DFT results

We ran r²SCAN+rVV10 on one Ni atom on free-standing pristine monolayer 1H-MoSe2 (remark: not checked against measurements) and found that its barrier to pass through the sheet from where it lands is 1.43 eV.
When the Cr_C defect in 4H-CSi (4H polytype, quasi-cubic (k) C site, charge +1, 3 unpaired electrons, Cr relaxed off the site, like an interstitial beside a vacancy, no free-carrier scattering, 1e20 defects/cm³, averaged over directions) is calculated with r²SCAN + T-matrix and Boltzmann transport (remark: this method missed its lab check on dopants that give free carriers; leaves out scattering by the defect's spin or reorientation), the lattice thermal conductivity at 300 K (with only the defect's mass change) is 248 W/(m K).
We ran r²SCAN+SOC + Boltzmann transport with a constant mean free path on Lu3Ir3Ga8 (space group Immm) (r2SCAN structure, axes a < b < c) (remark: not checked against measurements) and found that its transverse orbital magnetoresistance Δρ/ρ (averaged over three axes, with field times mean free path at 100 T nm) is 2.8 %, its transverse orbital magnetoresistance Δρ/ρ (averaged over three axes, with field times mean free path at 1000 T nm) is 84 %, its longitudinal orbital magnetoresistance Δρ/ρ (averaged over three axes, with field times mean free path at 100 T nm) is 1.2 % and its longitudinal orbital magnetoresistance Δρ/ρ (averaged over three axes, with field times mean free path at 1000 T nm) is 25 %.
When the reaction HfCl4 → HfCl3* + Cl* at a full inhibitor layer of 1,3-dimethylimidazol-2-ylidene (bound by IMe → C5H7N2* + ½ H2; 3.4 per nm²), less one molecule per cell, on bare (111) face of copper (1.48 nm² cell) is calculated with optB88-vdW//r²SCAN+rVV10 (remark: not checked against measurements; the inhibitors move aside, over an unknown barrier), the transition-state energy (relative to the separated reactants) is -0.44 eV, the activation barrier (from the adsorbed state) is 0.42 eV, the shift of the transition-state energy by the inhibitor (inhibited less uninhibited surface, each at its best site) is 0.26 eV and the reaction energy (from the separated reactants to the adsorbed products) is -0.85 eV.
When N on O's site in amorphous In-Zn oxide (In:Zn = 2:1) (mean over sites, Fermi level at the conduction band minimum, against ½N2 and ½O2) is calculated with DD-PBE0 (remark: a learned potential made the glass; not checked against measurements, and a related check on crystals missed; a single hole may be bound too weakly), the formation energy (charge 0) is 4.74 eV.
We ran r²SCAN+rVV10 on the etch reaction GaF3(s) + 2 HI(g) → GaFI2(g) + 2 HF(g) of solid GaF3 (space group R-3c) and found that its overall reaction energy per atom removed is 1.72 eV.
We ran DD-PBE0 on HSE06 geometries on the N_O defect in monoclinic O2Zr (space group P21/c) (charge 0, spin 1/2, on the O site with 3 Zr at a mean 2.09 Å, about C1 symmetry, nucleus: O with 3 Zr at 2.05 to 2.15 Å, 2.83 Å from the atom with the most spin) (remark: this charge is never the stable one) and found that its isotropic ¹⁷O hyperfine coupling a is -5.36 MHz, its axial ¹⁷O hyperfine coupling b (A∥ = a + 2b) is -4.35 MHz and its net spin on the atom (in its Voronoi cell) is 0.026 electrons.
When V_O in a-In-Ga-O (In:Ga = 1:5) (180-atom sample no. 6) is calculated with HSE (remark: a learned potential made the glass; not checked against measurements; the RPA puts such levels lower in energy; corrected for the glass's own relaxation), the transition level below conduction band (+2/0, between each charge's most stable site) is 0.22 eV.
When solid HfBr4 (molecular crystal, space group Pa-3, 8 formula units per primitive cell, hypothetical packing copied from the Ti analogue) is calculated with rev-vdW-DF2 (remark: the real compound may be bridged, and far less volatile), the mean Hf-Br bond length is 2.454 Å and the shortest intermolecular Br-Br contact is 3.96 Å.
When Ni4ScSn (space group F-43m) (r2SCAN structure) is calculated with HSE, the mean Fermi velocity is 4.49 ×10⁵ m/s.
When an N atom (in C6H18N3Sn; bonded to 2 C and Sn; accepting an H bond from N; one of 3 alike) of the adsorbed product of the step N-H* + Sn(NMe2)4 → N-Sn(NMe2)3* + HNMe2 on β-Si3N4(0001) slab terminated by 6.0 NH2 and 6.0 NH per square nanometer of surface (coverage 0.67 per nm²) is calculated with r²SCAN ΔSCF on r²SCAN+rVV10 geometries (remark: not checked against measurements; the product may have lower forms), the core-level N 1s binding-energy shift (relative to N bonded to 2 C and Sn in gaseous Sn(NMe2)4) is -0.98 eV, the initial-state part of the N 1s shift (relative to N bonded to 2 C and Sn in gaseous Sn(NMe2)4) is -0.15 eV and the final-state (screening) part of the N 1s shift (relative to N bonded to 2 C and Sn in gaseous Sn(NMe2)4) is -0.83 eV.
When the reaction Mo(C6H6)2 → Mo(C6H6)* + C6H6 at a full inhibitor layer of aniline (bound by aniline + OH* → C6H6N* + H2O; 4.5 per nm²), less one molecule per cell, on a-Al2O3 with an OH site density of 7.2 sites/nm² (1.11 nm² cell) is calculated with r²SCAN+rVV10 (remark: not checked against measurements; a structure isn't fully relaxed; from a constrained structure, not a true saddle; one patch of a glass that a learned potential made; the constraint may raise the top; the slab has a lower form), the transition-state energy (relative to the separated reactants) is 4.32 eV and the shift of the transition-state energy by the inhibitor (inhibited less uninhibited surface, each at its best site) is 3.41 eV.
When P incorporated interstitially just under the mixed Ni–Si termination of NiSi(111) (axes b < a < c, 1.3 P atoms/nm², most stable site up to 2.15 Å deep) is calculated with rev-vdW-DF2 (remark: metastable, as a structure with a displaced host atom lies over 1 eV lower), the largest displacement of a host atom is 1.03 Å and the strain energy of the host lattice is 2.58 eV.
When fluorine substituting for oxygen in amorphous InGaZnO4 generated with a cooling rate of 3 K/ps (at an O site originally bonded to Zn at 2.02 Å, In at 2.07 Å, Zn at 2.10 Å, In at 2.12 Å) is calculated with DD-PBE0 (remark: a learned potential made the glass; not checked against measurements; one site in one model), the reaction energy of filling the O vacancy (negative if favourable) (from ½F2, charge 0 when empty and +1 when filled, Fermi level at the conduction band minimum) is -3.68 eV and the reaction energy of filling the O vacancy (negative if favourable) (from ½F2, charge +2 when empty and +1 when filled, Fermi level at the conduction band minimum) is -4.90 eV.
We ran HSE06 on r²SCAN+rVV10 geometries on layered hexagonal Al0.83Sc0.17N alloyed with In (16.7% of the cation sublattice), flat layers imposed (stress-free, one quasi-random Al32Sc8In8N48 cell) (remark: not checked against measurements) and found that its highest filled level relative to the wurtzite phase's (aligned at the anions) is 1.02 eV and its lowest empty level relative to the wurtzite phase's (aligned at the anions) is 0.26 eV.
When the Sb_Se defect in cristobalite-like GeSe2 (space group I-42d) (with the pure elements as reservoirs) is calculated with r²SCAN+rVV10 with HSE06 band edges (remark: not checked against measurements), the formation energy with Fermi level in mid gap is 1.35 eV and the most stable charge with Fermi level in mid gap is 0.00 e.